First-principles data

bilayer of PtSSe (S-Pt-Se from the bottom) on PtSSe (Se-Pt-S from the bottom) with its upper layer shifted 5/12 of the cell's long diagonal from AcB BcA stacking, sites lettered from the bottom, anions in capitals, AcB CaB is at 1/3 | r2SCAN+rVV10 (remark: not checked against measurements) | energy relative to AcB CaB stacking: 15.19 meV per unit cell | vdW gap d_vdW (atomic plane to atomic plane): 2.902 Å | electrostatic potential jump from the vacuum below to the vacuum above: -62.4 mV
bilayer of SnSSe (S-Sn-Se from the bottom) on SnSSe (Se-Sn-S from the bottom) in AcB BcA stacking, sites lettered from the bottom, anions in capitals | r2SCAN+rVV10 (remark: not checked against measurements) | energy relative to AcB CaB stacking: 82.72 meV per unit cell | vdW gap d_vdW (atomic plane to atomic plane): 3.798 Å